Calculated properties

At the HSE06+BSE level, Sr₂HfPtO₆ [Fm3̄m] (P = 10 GPa) shows a median optical excitation energy of 7.648 eV.
According to PET-OMat-S (machine-learned potential), Pb₄GeS₄Se [R3m] (remark: without LO-TO splitting) has a highest optical phonon frequency at Γ of 235 cm-1.